Ba$_{3}$NiO$_{4}$ (R-3c) (+2.4% uniaxial strain parallel to [11-20]) was studied in GGA-PBEsol, where its net magnetization equals 0.25 μB per atom.

Within r2SCAN+rVV10, La2Ni2O3N (Fmmm) is found to have a net magnetization of 0.17 μB per atom.

Within LDA+U, LaGdLu2Co4Si4 (Imm2) is found to have a net magnetization of 0.61 μB per atom.

Fe$_{3}$As$_{2}$ (P-3m1) (keeping the Ru$_{3}$As$_{2}$ lattice) was studied in r²SCAN, where its net magnetization equals 1.57 μB per atom.

Ti3Ir2CoAl3 (P-62m) was studied in r²SCAN, where its net magnetization equals 0.05 μB per atom.

Experiment gives CrTe (P63/mmc) a saturation moment per atom of 1.2 μB (extrapolated to 0 K). NiAs-type chromium(II) telluride was studied in LDA (VWN), where its net magnetization equals 1.93 μB per atom.

Within r²SCAN, rutile vanadium(IV) oxide (P4$_{2}$/mnm) ((110) in-plane biaxial strain of +0.75%) is found to have a net magnetization of 0.33 μB per atom.

Within r²SCAN, Sr$_{2}$MnO$_{2}$Cl$_{2}$ (I4/mmm) (+1.6% uniaxial deformation along [001], cell otherwise fixed) is found to have a net magnetization of 0.71 μB per atom.